Ru2CsAs2 in I4/mmm | r2SCAN+rVV10 | density of states within about 0.4 eV of the Fermi energy 0.706 states/eV per atom
La3AlO in Pm-3m | PBEsol | isotropic Poisson ratio (VRH) 0.261 | polycrystalline longitudinal sound velocity 4.568 km s⁻¹ | vt (polycrystal) 2.598 km s⁻¹ | ΘD (elastic) 296.0 K
CdHf5Si4 in Imma, pair in the far arrangement | r2SCAN | density of states within about 0.4 eV of the Fermi energy 0.492 states/eV per atom | binding energy Eb of the defect pair (negative for attraction) 0.486 eV
Ga2Te5 in C2/m | PET-OMAD-S+D3(BJ) (machine-learned potential) | isotropic shear modulus μ (Hill approximation) 20.93 GPa | aggregate Young's modulus Y (VRH) 52.20 GPa | isotropic Poisson ratio (VRH) 0.247
BiLuO4(010) in C2/c, film thickness 10.9 Å | TM | conduction band minimum below the vacuum level 5.95 eV
SnPt2Se6 in P-31m | r2SCAN | hole eff. mass (directional harmonic avg.) 0.788 m₀
Mo2NaRb3O8 in P-3m1, Mo-site W, site fraction 1/6 | r2SCAN (remark: doubtful) | substitution energy E_sub -0.61 eV
ZnNaK2F6(110) in Fm-3m, film thickness 11.7 Å | PBEsol | specific surface energy 0.39 J/m2
Al4CuNiCo2 in P4/mmm | LDA | density of states within about 0.4 eV of the Fermi energy 0.539 states/eV per atom | spin polarization ratio near the Fermi energy -5.56 % | largest local magnetic moment (spin contribution) 0.310 μ_B
In4Zn3La2Mg in C222 | PBEsol | density of states within about 0.4 eV of the Fermi energy 0.360 states/eV per atom
Cu2BaTe2(010) in Pnma, film thickness 4.4 Å | HSEsol | conduction band minimum below the vacuum level 2.42 eV
Al3NiTi2 in P63/mmc | SevenNet-0 (machine-learned potential) | elastic tensor component C44 58.19 GPa | isotropic Poisson ratio (VRH) 0.319 | polycrystalline longitudinal sound velocity 7.087 km s⁻¹ | vt (polycrystal) 3.655 km s⁻¹ | ΘD (elastic) 495.3 K
Ga3Ag3Ca(010) in P21/m, film thickness 6.5 Å | HSE12s | E_vac − EF 3.84 eV
InAl2PdRh2Zr3 in Amm2 | r2SCAN | atomic volume 17.9 Å^3/atom
Ba3BiO in R-3m, Sb substituting for Bi, 1 in 7 | optPBE-vdW (remark: doubtful: it includes the strain energy of another functional's geometry) | substitution energy E_sub -0.23 eV
Pt2TiHfSe8, nanosheet | HSE06 (remark: doubtful) | ionisation energy 5.73 eV
HgLiFrS2 in I-4m2, Hg-site In, doped with 20% indium | HSE06 (remark: doubtful: the k-mesh, or the interpolation on it, may be too coarse) | computed largest energy gap near the Fermi level 1.950 eV
Hg3Cd2S2Se3 in Cm | Stillinger-Weber (force field) | atomic volume 26.7 Å^3/atom
HoAuPb in F-43m, (110) surface, 4.8 Å film | r2SCAN | E_vac − EF 3.69 eV
Sn2GaInCu12 in P-6m2 | r2SCAN | density of states within about 0.4 eV of the Fermi energy 0.280 states/eV per atom | mixing energy relative to Cu6InSn and Cu6GaSn in the P-6m2 structure 2.623 meV atom⁻¹
VTi2CN2 in I4mm | MGGAC | density of states within about 0.4 eV of the Fermi energy 0.468 states/eV per atom
Sc7Y in Fm-3m, neutral Y vacancy, supercell size: 32 atoms | HISS | density of states within about 0.4 eV of the Fermi energy 1.398 states/eV per atom
SrCuAs in P-6m2 | r2SCAN+SOC | heat of formation -0.92 eV per atom
CuRh3 in I4/mmm | EV93 | density of states within about 0.2 eV of the Fermi energy 1.545 states/eV per atom
Sr8Sb5Te in I-4, Sr-site Ba (site 1 of 2), site fraction 1/16 | HSE06 (remark: doubtful: it includes the strain energy of another functional's geometry) | substitution energy E_sub -0.02 eV
Cu4TiHf2Si4 in C2/m, neutral Si vacancy (next to 6 Cu, 2 Hf and 1 Ti), relative to the pure elements, supercell of 33 atoms | HSE06 (remark: doubtful: it includes the strain energy of another functional's geometry) | E_f 1.88 eV
In3CuAgAu(110) in C2/m, film thickness 4.7 Å | HSE06 (remark: doubtful) | density of states within about 0.2 eV of the Fermi energy 0.351 states/eV per atom
Pb2GeTe2Se in C2/c | r2SCAN (remark: doubtful: the cell and its end members may not have kept one structure) | mixing energy relative to Pb2GeTe3 and Pb2GeSe3 in the Immm structure 9.514 meV atom⁻¹
Hf3NbMo2N6 in R3, W substituting for Hf (site 3 of 3), 1 in 12 | r2SCAN | density of states within about 0.4 eV of the Fermi energy 0.248 states/eV per atom
Sn2CdS3 in Imm2, nanosheet, 1 layer thick | N12-SX (remark: doubtful: this k-mesh is coarse for a metal) | conduction band minimum below the vacuum level 2.90 eV
ordered Mg0.5Hg0.5Se in Pmn21, Se-site I (next to 1 Hg and 3 Mg), site fraction 1/16 | HSE06 (remark: doubtful: it includes the strain energy of another functional's geometry) | substitution energy E_sub 1.16 eV
Bi4In3AlRb4H4 in P3m1 | MACE-MPA-0 (machine-learned potential) | isotropic shear modulus μ (Hill approximation) 9.35 GPa | aggregate Young's modulus Y (VRH) 24.21 GPa | elastic tensor component C11 39.43 GPa | elastic tensor component C12 17.37 GPa | elastic tensor component C13 13.18 GPa | elastic tensor component C33 21.22 GPa